Q: What does r2SCAN meta-GGA give for Cl segregated at the Σ3 (112)[1-10] symmetric tilt grain boundary in fcc Ir (area per solute atom of 0.72 nm²) (remark: this method missed its lab check)?
A: The ΔE_seg for the most stable segregation site, bulk Ir substitutional reference (negative = attractive) is -1.72 eV.